DFT results

compound, space group, system, expt., theory, remark, result
gamma-TiAl, P4/mmm, -, -, DFT-PBEsol, -, DOS near E_F (about ±0.2 eV) 0.899 states/eV per atom
As1 Ga2 In2 N3, "P3m1, No. 156", P = 2 GPa, -, r2SCAN+D3(BJ), "doubtful: the k-mesh, or the interpolation on it, may be too coarse", DOS near E_F (about ±0.2 eV) 0.164 states/eV per atom
C1 N1 Ti2, "R-3m, No. 166", +1.5% isotropic strain within the (0001) plane, -, DFT (LDA), -, DOS near E_F (about ±0.2 eV) 0.318 states/eV per atom; mean Fermi velocity ⟨v_F⟩ 6.065 10⁵ m/s; elastic strain energy 8.067 meV/atom; ⟨σ_∥⟩ (tension positive) 9.176 GPa
Au4 P3 Pb2 Sb1, "Cm, No. 8", -1% uniaxial deformation along [100], -, DFT-PBE, -, DOS near E_F (about ±0.2 eV) 0.342 states/eV per atom
half-Heusler DyNiSb, -, -, -, DFT-PBE, -, DOS near E_F (about ±0.2 eV) 4.993 states/eV per atom; mean Fermi velocity ⟨v_F⟩ 0.232 10⁵ m/s; spin polarization near the Fermi level -98.56 %; largest on-site spin moment 4.819 Bohr magnetons
trigonal platinum dibismuthide, "P31m, No. 157", -, -, DFT (LDA), -, DOS near E_F (about ±0.2 eV) 0.380 states/eV per atom
In1 Ni2 Sb1, "Fm-3m, No. 225", P = 8 GPa, -, DFT (LDA), -, DOS near E_F (about ±0.2 eV) 0.485 states/eV per atom; mean Fermi velocity ⟨v_F⟩ 4.826 10⁵ m/s
In4 S1 Se1 Te4, "C2/m, No. 12", P = 4 GPa, -, DFT (LDA), -, DOS near E_F (about ±0.2 eV) 0.386 states/eV per atom
Al1 C1 Hf1 Ta1, "P-3m1, No. 164", -1.2% uniaxial deformation along [0001], -, DFT-PBEsol, -, DOS near E_F (about ±0.2 eV) 0.302 states/eV per atom
Be1 Pb2 Sr1 Ti1, "P4/nmm, No. 129", -1.5% isotropic strain within the (001) plane, -, MS2, doubtful, DOS near E_F (about ±0.2 eV) 0.384 states/eV per atom; largest on-site spin moment 1.275 Bohr magnetons
elemental bismuth-V, -, -, -, r2SCAN+D3(BJ), -, DOS near E_F (about ±0.2 eV) 0.621 states/eV per atom; mean Fermi velocity ⟨v_F⟩ 14.12 10⁵ m/s
As1 Hg2 I1, "R3m, No. 160", "+1.6% equibiaxial strain in (0001), other strain components zero", -, DFT-PBE, -, DOS near E_F (about ±0.2 eV) 0.079 states/eV per atom; elastic strain energy 4.124 meV/atom; ⟨σ_∥⟩ (tension positive) 1.071 GPa
B2 Fe1 Ni1, "Amm2, No. 38", +0.5% isotropic strain within the (001) plane, -, DFT-PBEsol, -, DOS near E_F (about ±0.2 eV) 0.459 states/eV per atom; mean Fermi velocity ⟨v_F⟩ 2.989 10⁵ m/s; spin polarization near the Fermi level 5.90 %; largest on-site spin moment 0.958 Bohr magnetons; elastic strain energy 0.604 meV/atom; ⟨σ_∥⟩ (tension positive) 2.514 GPa
IrPtO4, P-3m1, -0.8% biaxial strain in the (0001) plane, -, WC, -, DOS near E_F (about ±0.2 eV) 0.438 states/eV per atom
Ga3AlN2As2, Cmm2, -2% biaxial strain in the (001) plane, -, PBE+D3, -, DOS near E_F (about ±0.2 eV) 0.160 states/eV per atom; elastic strain energy 7.207 meV/atom; ⟨σ_∥⟩ (tension positive) -3.050 GPa
Au2 Bi1 In2, "P3m1, No. 156", -, -, DFT (r2SCAN), -, DOS near E_F (about ±0.2 eV) 0.402 states/eV per atom
full-Heusler LiPd2Si, -, -, -, DFT (LDA), -, DOS near E_F (about ±0.2 eV) 0.423 states/eV per atom; mean Fermi velocity ⟨v_F⟩ 7.585 10⁵ m/s
RuNi3GeSi3, Pm, -, -, DFT-PBEsol, -, DOS near E_F (about ±0.2 eV) 0.244 states/eV per atom
Ag1 Cd2 Fe1 O4, "P2/m, No. 10", -, -, DFT-PBE, -, DOS near E_F (about ±0.2 eV) 0.238 states/eV per atom; spin polarization near the Fermi level 6.65 %; largest on-site spin moment 3.752 Bohr magnetons
Hf3Cr3C4, P3m1, -, -, DFT (r2SCAN), -, DOS near E_F (about ±0.2 eV) 0.196 states/eV per atom; spin polarization near the Fermi level 11.07 %; largest on-site spin moment 2.666 Bohr magnetons
GaInSb2, P3m1, -1% biaxial strain in the (0001) plane, -, DFT (LDA), -, DOS near E_F (about ±0.2 eV) 0.028 states/eV per atom; elastic strain energy 2.153 meV/atom; ⟨σ_∥⟩ (tension positive) -1.120 GPa
La1 Li1 P2 Pb1, "Pmmm, No. 47", -1.5% isotropic strain within the (001) plane, -, vdW-DF-cx, -, DOS near E_F (about ±0.2 eV) 0.286 states/eV per atom; ⟨σ_∥⟩ (tension positive) -2.380 GPa
Pr (praseodymium), "Fm-3m, No. 225", -, "Pr (α-dcph, P63/mmc): ordered moment = 0.36 μB (for Pr)", RPBE, -, DOS near E_F (about ±0.2 eV) 6.739 states/eV per atom; mean Fermi velocity ⟨v_F⟩ 1.235 10⁵ m/s; spin polarization near the Fermi level 85.05 %; largest on-site spin moment 2.828 Bohr magnetons
SnCd2Se3, I4/mmm, +1.2% biaxial strain in the (100) plane, -, DFT-PBE, -, DOS near E_F (about ±0.2 eV) 0.193 states/eV per atom; elastic strain energy 1.916 meV/atom; ⟨σ_∥⟩ (tension positive) 1.071 GPa
HfN (hafnium(III) nitride), "P63/mmc, No. 194", -, -, DFT-PBEsol, -, DOS near E_F (about ±0.2 eV) 0.253 states/eV per atom; mean Fermi velocity ⟨v_F⟩ 5.175 10⁵ m/s
TaP, P-6m2, -, -, DFT (LDA), -, DOS near E_F (about ±0.2 eV) 0.151 states/eV per atom; mean Fermi velocity ⟨v_F⟩ 4.042 10⁵ m/s
Hf1 Ni1 Zn5, "P4/mmm, No. 123", -, -, DFT-PBEsol, -, DOS near E_F (about ±0.2 eV) 0.411 states/eV per atom
Co1 Ni1 Si1, "F-43m, No. 216", -, -, DFT (LDA), -, DOS near E_F (about ±0.2 eV) 1.497 states/eV per atom; mean Fermi velocity ⟨v_F⟩ 2.037 10⁵ m/s; spin polarization near the Fermi level -57.19 %; largest on-site spin moment 0.812 Bohr magnetons
Cu1 Nb2 Ru1, "P4/mmm, No. 123", -, -, TPSS, -, DOS near E_F (about ±0.2 eV) 0.770 states/eV per atom; mean Fermi velocity ⟨v_F⟩ 3.341 10⁵ m/s
Ni2 Ru1 Si1, "Fm-3m, No. 225", -, -, DFT-PBE, -, DOS near E_F (about ±0.2 eV) 1.184 states/eV per atom; mean Fermi velocity ⟨v_F⟩ 1.732 10⁵ m/s
N3 Nb1 Ta1 V1, "P-6, No. 174", -3% isotropic strain within the (0001) plane, -, DFT-PBE, "doubtful: the k-mesh, or the interpolation on it, may be too coarse", DOS near E_F (about ±0.2 eV) 0.212 states/eV per atom
Ga2 N1 P1, "P-3m1, No. 164", at the lattice parameters of Al2NP, -, DFT (LDA), -, DOS near E_F (about ±0.2 eV) 0.278 states/eV per atom; mean Fermi velocity ⟨v_F⟩ 10.73 10⁵ m/s